| Compound | Symmetry | Case | Method | Remark | Result |
|---|---|---|---|---|---|
| monoclinic hafnia | P21/c, #14 | carbon–scandium defect pair (C_{O}–Sc_{Hf}), charge 0, at a 3-fold site of O, C1 symmetry | HSE06 at r2SCAN's lattice | - | bond length r(C–O) in the defect centre 1.384 Å |
| adsorbate-free Ir(111) | - | C atom (in C5O5W; bonded to O and W; one of 3 alike) of the adsorbed product of the step W(CO)6 → W(CO)5* + CO*, coverage 0.98 per nm² | r2SCAN+rVV10 | the product may have lower forms | length of the C–O bond 1.14 Å; length of the C–W bond 2.03 Å; vertical distance above the highest heavy atom of the adsorbate-free surface 3.1 Å |